With PET-OMat-S (machine-learned potential), we obtain for a lithium-for-copper substitution (LiCu) in CoPtPdCu [No. 99] (substituted fraction x = 1/8) a substitution energy E_sub of -0.75 eV.

Calculations on Sb substituting for Ge in Ge2SnTe4 [P-1] (1 in 10) with r2SCAN yield a substitution energy E_sub of -0.19 eV.

With r2SCAN, we obtain for a germanium-for-tin substitution (GeSn) in BeSnPAs [No. 24] (substituted fraction x = 1/8) a substitution energy E_sub of 0.11 eV.

Calculations on an indium-for-gallium substitution (InGa) (site 2 of 3) in ordered Ga₀.₈₇₅Al₀.₁₂₅As [No. 42] (substituted fraction x = 1/14) with PET-OMAD-S (machine-learned potential) yield a substitution energy E_sub of 0.34 eV.

With MACE-MPA-0 (machine-learned potential), we obtain for Mn substituting for Pd in HfPdCuIn [F-43m] (1 in 8) a substitution energy E_sub of 1.78 eV.

With r2SCAN+rVV10, we obtain for a silicon-for-indium substitution (SiIn) (site 2 of 2) in In₂Te₅ (diindium pentatelluride) [No. 1] (substituted fraction x = 1/8) (remark: doubtful: it includes the strain energy of another functional's geometry) a substitution energy E_sub of 1.81 eV.

With r2SCAN, we obtain for In substituting for Mg in MgGa2Se2Te2 [C2] (1 in 5) (remark: doubtful) a substitution energy E_sub of 2.14 eV.

Calculations on a manganese-for-germanium substitution (MnGe) in α-quartz germanium oxide (substituted fraction x = 1/9) with PBEsol yield a substitution energy E_sub of 1.40 eV.

With PBEsol, we obtain for Al substituting for Pd in VPd3 [Pm-3m] (1 in 24) a substitution energy E_sub of -0.97 eV.

With TM, we obtain for a palladium-for-gold substitution (Pd_Au) in V₅Au [No. 65] (substituted fraction x = 1/4) (remark: doubtful: it includes the strain energy of another functional's geometry) a substitution energy E_sub of -0.36 eV.

Calculations on Sb substituting for S (next to 1 Be and 3 Zn) in BeCdZn2S4 [R3m] (1 in 16) with MACE-MPA-0 (machine-learned potential) yield a substitution energy E_sub of 3.25 eV.

Calculations on a selenium-for-tellurium substitution (SeTe) in Co₂AuTe₄ [No. 141] (substituted fraction x = 1/16) with WC (remark: doubtful: it includes the strain energy of another functional's geometry) yield a substitution energy E_sub of -0.14 eV.